12.5 cat.% La + 6.25 cat.% Ti co-doped tetragonal HfO2 (P42/nmc) with compensating O vacancies on 3.12% of O sites, relaxed lattice parameters and positions (zero stress), one Hf26La4Ti2O62 SQS, no configurational averaging / r2SCAN+rVV10 (remark: the tetragonal cell is distorted, and is tetragonal only on average) / mean net Bader charge of La 2.15 e / mean net Bader charge of Hf 2.72 e / mean net Bader charge of Ti 2.33 e / mean net Bader charge of O -1.36 e
P42/nmc tetragonal ZrO2 containing 6.25% lanthanum and 6.25% vanadium on the metal sites, relaxed lattice parameters and positions (zero stress), one Zr28La2V2O64 SQS, no configurational averaging / r2SCAN+rVV10 / mean net Bader charge of La 2.16 e / mean net Bader charge of Zr 2.69 e / mean net Bader charge of V 2.31 e / mean net Bader charge of O -1.32 e
lanthanum-doped ZrO2, monoclinic P21/c polymorph, 12.5% cation-site substitution, 3.12% of O sites vacant as compensation, coherent with the (001) plane of the polar phase at -2% biaxial strain, in its own most stable orientation, one SQS supercell (Zr28La4O62) / r2SCAN+rVV10 / mean net Bader charge of La 2.14 e / mean net Bader charge of Zr 2.67 e / mean net Bader charge of O -1.34 e
La/Ta co-substituted Pca2₁ HfO2 (La on 6.25% of cation sites, Ta on 6.25% of cation sites), (001) film, +2% biaxial strain, one Hf28La2Ta2O64 SQS / r2SCAN+rVV10 / mean net Bader charge of La 2.16 e / mean net Bader charge of Hf 2.73 e / mean net Bader charge of Ta 3.03 e / mean net Bader charge of O -1.36 e
La/F co-doped HfO2 (antipolar o-phase, Pbca, 12.5% La on cation sites, 6.25% F on anion sites), relaxed lattice parameters and positions (zero stress), one Hf28La4O60F4 SQS, no configurational averaging / r2SCAN+rVV10 / mean net Bader charge of La 2.17 e / mean net Bader charge of Hf 2.73 e / mean net Bader charge of O -1.36 e / mean net Bader charge of F -0.81 e
HfO2 + 6.25 at.% La + 6.25 at.% Ta (cation basis), orthorhombic Pbca, antipolar, relaxed lattice parameters and positions (zero stress), one Hf28La2Ta2O64 SQS, no configurational averaging / r2SCAN+rVV10 / mean net Bader charge of La 2.15 e / mean net Bader charge of Hf 2.73 e / mean net Bader charge of Ta 3.04 e / mean net Bader charge of O -1.36 e
polar orthorhombic (Pca21) HfO2 with La on 6.25% of the cation sites and Nb on 6.25% of the cation sites, (001) film at 0% biaxial strain, one quasi-random Hf28La2Nb2O64 cell / r2SCAN+rVV10 / mean net Bader charge of La 2.15 e / mean net Bader charge of Hf 2.73 e / mean net Bader charge of Nb 2.87 e / mean net Bader charge of O -1.35 e
antipolar o-Hf0.5Zr0.5O2 (Pbca) containing 6.25% La and 3.12% Si on a cation basis plus compensating V_O on 1.56% of the O sublattice, relaxed lattice parameters and positions (zero stress), one Zr15Hf14La2SiO63 SQS, no configurational averaging / r2SCAN+rVV10 / mean net Bader charge of La 2.14 e / mean net Bader charge of Hf 2.72 e / mean net Bader charge of Zr 2.69 e / mean net Bader charge of Si 3.28 e / mean net Bader charge of O -1.36 e
P42/nmc tetragonal ZrO2 containing 6.25% lanthanum and 6.25% tantalum on the metal sites, coherent with the (001) plane of the polar phase at -2% biaxial strain, in its own most stable orientation, one SQS supercell (Zr28La2Ta2O64) / r2SCAN+rVV10 / mean net Bader charge of La 2.15 e / mean net Bader charge of Zr 2.69 e / mean net Bader charge of Ta 2.99 e / mean net Bader charge of O -1.34 e
antipolar orthorhombic (Pbca) Hf0.5Zr0.5O2 with La on 6.25% of the cation sites and compensating vacancies on 1.56% of the O sites, clamped to the polar phase's (001) plane at +1% biaxial strain, in its own lowest orientation, one quasi-random Hf15Zr15La2O63 cell / r2SCAN+rVV10 / mean net Bader charge of La 2.14 e / mean net Bader charge of Hf 2.73 e / mean net Bader charge of Zr 2.68 e / mean net Bader charge of O -1.36 e
polar orthorhombic (Pca21) Hf0.5Zr0.5O2 with La on 6.25% of the cation sites, Al on 6.25% of the cation sites and compensating vacancies on 3.12% of the O sites, stress-free, one quasi-random Hf14Zr14La2Al2O62 cell / r2SCAN+rVV10 (remark: the polar phase is strongly distorted) / mean net Bader charge of La 2.15 e / mean net Bader charge of Hf 2.72 e / mean net Bader charge of Zr 2.68 e / mean net Bader charge of Al 2.59 e / mean net Bader charge of O -1.37 e
tetragonal (P42/nmc) ZrO2 with La on 3.12% of the cation sites, Al on 3.12% of the cation sites and compensating vacancies on 1.56% of the O sites, stress-free, one quasi-random Zr30LaAlO63 cell / r2SCAN+rVV10 / mean net Bader charge of La 2.16 e / mean net Bader charge of Zr 2.69 e / mean net Bader charge of Al 2.58 e / mean net Bader charge of O -1.36 e